DFT results

Q: What does r2SCAN+rVV10 give for KOsCl₆ (F-43m)?
A: The volume per atom is 28.2 Å³ per atom.

Task: estimate the r2SCAN+rVV10 result for Cs₂Au₃TlAs₂ (R-3m).
Answer: volume per atom 30.9 Å³ per atom

Q: What does r2SCAN+U give for MnRhO₄ (P-42₁m) (element: H)?
A: The avg. E_bind of interstitial H is 1.10 eV atom⁻¹, the volumetric swelling on hydrogen uptake is 5.1 %, the number of H atoms inserted per formula unit is 1, the decomposition energy after filling with hydrogen (negative if stable) is 39 meV atom⁻¹ and the average binding energy per inserted H atom is 1.10 eV.

Q: What does r²SCAN give for MnMoCl₆ (C2) (remark: the magnetic order is undecided)?
A: The magnetic moment per atom is 0.88 μB per atom.

Q: What does r²SCAN give for GdIr (Cmcm)?
A: The volume per atom is 21.9 Å³ per atom.

Q: What does PBEsol+U+V (U and V by linear response) give for CoHfF6 (P-1)?
A: The band gap calculated with PBEsol+U+V is 6.67 eV.

Q: What does HSE06 give for CaHfN₂ (I4₁/amd)?
A: The magnetic moment per atom is 0.00 μB per atom.

Q: What does r²SCAN give for Li₃MgHg₄ (Im-3m)?
A: The volume per atom is 18.7 Å³ per atom.